First-principles data

Crystal & Space group & Case & Theory & Result \\
\hline
SbSiTe₃ & R3̄, no. 148 & - & r2SCAN+rVV10 & formation energy E$_f$ of the most favorable swap defect between two different elements 1.16 eV \\
monoclinic RbCuTe$_2$ (011) & P2$_1$/c & - & r2SCAN+rVV10 & E$_{surf}$ 0.28 J/m² \\
tetragonal ZnRu$_2$O$_6$ & P4$_2$/mnm & - & r2SCAN & max. atomic moment 1.25 Bohr magnetons; spontaneous magnetization 0.00 T; energy by which FM order is favored over the best competing order -167 meV per magnetic atom \\
tetragonal Sc$_2$Mg$_2$Cu & I4/mmm & - & r2SCAN & formation energy E$_f$ of the most favorable swap defect between two different elements 0.66 eV \\
cubic Ba$_2$YIrO$_6$ & Fm$\bar{3}$m & species: H2 & r2SCAN & −ΔE$_{rxn}$ for H$_2$ uptake 1.82 eV per molecule; H$_2$ mass uptake (step 1) 0.77 % \\
monoclinic ZrNb$_5$C$_5$ & C2/m & single phosphorus impurity atom & r2SCAN & E$_{sol}$(P_C) -0.01 eV; ΔH$_{sol}$(P on C site) at saturation 2.40 eV; change in supercell volume on replacing one carbon atom with phosphorus 10.7 Å^3 \\
rhombohedral MgMnTi$_2$O$_6$ & R3 & neutral point defect V$_\text{Ti}$ & r2SCAN+U & change in net spin moment caused by a single vacancy 0.00 Bohr magnetons \\
orthorhombic BaMg$_2$Zn$_3$ & Cmcm & - & r2SCAN & heat of formation -0.18 eV per atom \\